cubic InAl3As4 (P-43m), substitutional vanadium on the In site, an ordered alloy
functional: DD-RSH-CAM
nearest-neighbor V-As distance (charge state 0): 2.50 Å
V displacement from the ideal lattice site, charge state 0: 0.01 Å
nearest-neighbor V-As distance (charge state -1): 2.55 Å
V displacement from the ideal lattice site, charge state -1: 0.13 Å